Calculated properties

rhombohedral Zn2FeRh3O8 (space group R-3m, rhombohedral) by r2SCAN+U → average iron spin moment with its induced spin polarisation included 5 Bohr magnetons
triclinic (NH4)2Ni(H2P2O7)2·2H2O (space group P-1, triclinic) by r2SCAN+U+rVV10 → average nickel spin moment with its induced spin polarisation included 2 Bohr magnetons
hexagonal Cs3V2Cl9 (space group P63/mmc, hexagonal) by r2SCAN+U+rVV10 → average vanadium spin moment with its induced spin polarisation included 2 Bohr magnetons
Sr2MnGe2OS6 (space group P-421m) by r2SCAN → average manganese spin moment with its induced spin polarisation included 5 Bohr magnetons
cubic Ba2ZnPtO6 (space group Fm-3m, cubic) by r2SCAN → average platinum spin moment with its induced spin polarisation included 1.99 Bohr magnetons
BaVF5 (space group C2/c) by r2SCAN+U → average vanadium spin moment with its induced spin polarisation included 2 Bohr magnetons
orthorhombic TiCoGe (space group Pnma, orthorhombic) by r2SCAN → average cobalt spin moment with its induced spin polarisation included 0.84 Bohr magnetons
Sc4MnAl3 (space group Pmmm) by r2SCAN → average manganese spin moment with its induced spin polarisation included 2.78 Bohr magnetons